Calculated properties

formula & system & theory & remark & minimum segregation energy over all sites, relative to the most stable bulk Cu site (negative if bound) [eV] \\
\hline
F at the Σ11 STGB (boundary plane (113), tilt axis [1$\bar{1}$0]) in fcc Cu & 1.18 solute atoms/nm² & RPBE & the same calculation in r2SCAN missed its lab check & -0.40 \\